- Fm-3m Rh(110) on P63/mmc Hf(10-10), fit 3: r²SCAN+rVV10 work of separation 6.08 J m⁻², shortest distance across the interface 2.49 Å, work function difference (film minus the substrate) 0.591 eV
- PbHfO4 (No. 13): r2SCAN r2SCAN high-frequency relative permittivity 5.29
- F-43m GaAs(110) on F-43m AlAs(110): r²SCAN+rVV10 with HSE06 band edges valence band offset (film relative to the substrate) 0.645 eV, conduction band offset (film relative to the substrate) -0.0289 eV [measured: the interface of AlAs with GaAs: valence band offset = 0.4 eV (in size, (110) face, GaAs grown on AlAs at 580 C, XPS); the interface of GaAs with AlAs: conduction band offset = 0.29 eV (AlAs's edge is the higher, 300 K)]
- Tl2ZnSnO6 (No. 33), spin polarization neglected: r2SCAN heat of formation -1.2 eV atom⁻¹
- Fe (110)/CaWO4 (112) interface: r²SCAN+rVV10 with HSE06 band edges electron barrier height 1.24 eV
- HgCd2ZnS4 (No. 31), (120) facet: r2SCAN surface energy γ 0.4 J m⁻²
- Fm-3m Au (100)/P2_1/c ZrO2 (110) interface: r²SCAN+rVV10 with HSE06 band edges (remark: this method failed a lab check: a barrier's change between two metals on one substrate) electron barrier height 2.46 eV, hole barrier height 2.74 eV [measured: Au on ZrO2: Schottky barrier for electrons = 3.5 eV (ALD film on (100) Si, internal photoemission)]
- I4/mmm In(110) on P2/c ScNbO4(110), fit 2: r²SCAN+rVV10 shortest distance across the interface 2.30 Å, interface dipole potential 0.340 eV
- Fm-3m LiF (100)/R-3m NaRhO2 (10-14) interface: r²SCAN+rVV10 with HSE06 band edges valence band offset (film relative to the substrate) -4.86 eV, conduction band offset (film relative to the substrate) 3.74 eV
- Fm-3m Au (111)/F-43m BeS (100), fit 2: r²SCAN+rVV10 (remark: this method failed a lab check: work of separation) work of separation 0.951 J m⁻²
- Fm-3m SrF2 (111)/P4/nmm Ba2OTe (001), fit 2: r²SCAN+rVV10 work of separation 0.313 J m⁻², shortest distance across the interface 2.81 Å, interface dipole potential -0.0664 eV
- amorphous Al2Si2O7 on 4H-SiC: r2SCAN (remark: a learned potential made the glass) gate dielectric density 2.38 g/cc, relative permittivity of the insulating film at optical frequencies 2.26
- Fm-3m SrO (100)/I4/m CsAgO (110) interface, fit 2: r²SCAN+rVV10 with HSE06 band edges valence band offset (film relative to the substrate) -0.0584 eV, conduction band offset (film relative to the substrate) 1.98 eV
- P21/m ZrS3(001) on Cmc21 Zn2PN3(100): r²SCAN+rVV10 work of separation 0.474 J m⁻², shortest distance across the interface 2.70 Å, interface dipole potential -0.528 eV
- R-3m KLaO2 (0001)/R-3m RbLaO2 (0001) interface: r²SCAN+rVV10 with HSE06 band edges valence band offset (film relative to the substrate) -0.131 eV, conduction band offset (film relative to the substrate) 0.253 eV
- Fm-3m CsF (100)/R-3m CuRhO2 (01-12) interface: r²SCAN+rVV10 with HSE06 band edges valence band offset (film relative to the substrate) -3.56 eV, conduction band offset (film relative to the substrate) 1.49 eV
- Fm-3m Pt (100)/P4/nmm CuMnAs (001): r²SCAN+rVV10 work of separation 4.93 J m⁻², shortest distance across the interface 2.64 Å, work function difference (film minus the substrate) 1.21 eV
- F-43m CdS (110)/Pm-3m BaSnO3 (110) interface, fit 3: r²SCAN+rVV10 with HSE06 band edges valence band offset (film relative to the substrate) 1.23 eV, conduction band offset (film relative to the substrate) 0.751 eV
- P6_322 SrTa4O11 (10-12)/F-43m BeS (110) interface: r²SCAN+rVV10 with HSE06 band edges valence band offset (film relative to the substrate) -2.83 eV, conduction band offset (film relative to the substrate) -1.99 eV
- ordered CaGe0.75Si0.25 (No. 6): r2SCAN heat of formation -0.7 eV atom⁻¹
- Ti6Sn2N (No. 225), partner: MgO(001): r²SCAN+rVV10 work of adhesion W_ad on MgO(001) (r2SCAN+rVV10) 2.42 J m⁻², r2SCAN+rVV10 wetting ratio with MgO(001) 0.65
- Fm-3m CdF2 (110)/P-43m Cu3NbSe4 (110) interface: r²SCAN+rVV10 with HSE06 band edges valence band offset (film relative to the substrate) -4.05 eV, conduction band offset (film relative to the substrate) -0.971 eV
- La3Zn2Al3 (No. 63): r2SCAN net spin moment 0.0 μB per atom
- P-6m2 NbN(10-10) on 4H SiC(10-10): r²SCAN+rVV10 shortest distance across the interface 1.54 Å, interface dipole potential 1.17 eV